r²SCAN predicts that N_O + H near the interface of amorphous HfO$_{2}$ on amorphous In$_{3}$GaZn$_{2}$O$_{8}$ (2.6 Å from interface 1 on the amorphous In$_{3}$GaZn$_{2}$O$_{8}$ side) (remark: one site in one model; not checked against measurements) has a binding energy of H relative to interstitial H at 6.3 Å into the amorphous In$_{3}$GaZn$_{2}$O$_{8}$, positive for bound, E$_{F}$ at the a-In$_{3}$GaZn$_{2}$O$_{8}$ CBM of 0.86 eV.